YFe3 (space group R-3m) was studied in phonons alone in PBEsol, with the spins held in order, at 300 K (remark: relaxed again to a volume 10% smaller than its try's), where its electronic mean free path ℓ (300 K, phonon scattering only) equals 3.2 nm and its phonon-limited electrical resistivity at 300 K equals 51.57 micro-ohm cm. Within phonons alone in PBEsol, with the spins held in order, at 300 K, ScFe6Ga6 (space group Immm) is found to have an electronic mean free path ℓ (300 K, phonon scattering only) of 7.1 nm and a phonon-limited electrical resistivity at 300 K of 24.22 micro-ohm cm.